{"formula": "MgAl3Si8", "sg": "R-3m", "xc": "PET-OMat-S (machine-learned potential)", "energy of formation [eV/atom]": 0.19}
{"formula": "MnP-type nickel monosilicide (100) surface", "sg": "Pnma", "case": "10.2 Å thick", "xc": "GGA-PBE", "remark": "doubtful: it includes the strain energy of another functional's geometry", "surface energy [J/m2]": 2.24}
{"formula": "SbPO4 (antimony phosphate)", "sg": "P21/m", "case": "two-dimensional crystal, 1-layer slab", "xc": "PBE+D3(BJ)", "cleavage energy [J/m2]": 0.53}
{"formula": "Mg3P2 (magnesium phosphide)", "sg": "P-3m1", "case": "(0001)-oriented surface, 13.0 Å thick", "xc": "GGA-PBEsol", "mean distance to the nearest neighbour [Å]": 2.560, "distance between the film's outermost nuclei [Å]": 10.88, "shortest distance between two atoms [Å]": 2.473}